{"formula": "wurtzite AlN", "sg": "P63mc", "case": "B on Al's site next to interstitial N, charge 0, spin 1/2, about Cs symmetry, nucleus: Al with 5 N at 1.86 to 2.28 Å, 2.28 Å from the atom with the most spin, mean of 2 alike", "xc": "hybrid DFT (HSE06)", "²⁷Al C_Q [MHz]": 9.43, "η_Q": 0.41, "local spin population from Voronoi analysis [electrons]": 0.018, "l = 0 projected spin population in the atom's PAW sphere [electrons]": 0.002, "p-projected spin magnetization within the atom's PAW sphere [electrons]": 0.002, "d-orbital spin population in the atom's PAW sphere [electrons]": 0.007}
{"formula": "corundum (Al2O3)", "case": "Ag_Al, charge 0, spin 1, about C3 symmetry, nucleus: Al with 6 O at 1.86 to 1.99 Å, 2.72 Å from the atom with the most spin", "xc": "DD-PBE0 on HSE06 geometries", "²⁷Al C_Q [MHz]": 3.29, "local spin population from Voronoi analysis [electrons]": -0.005}